Simulation summary

HSE06+D3(BJ) gives interstitial hydrogen close to the interface of a-SiO$_2$ on 1L MoS$_2$ (monolayer MoS$_2$, 0.4 Å from interface 1, O CN = 1 at q = +1, H CN = 1 at q = -1) (remark: one site in one model; shallow levels aren't counted; includes a wider rearrangement of the stack; the defect moves or rebonds away from this site; its depth differs with its charge) a stable charge q (E$_F$ at the ML MoS$_2$ VBM) of 1 e and an equilibrium charge state (E$_F$ at the 1L-MoS$_2$ CBM) of -1 e.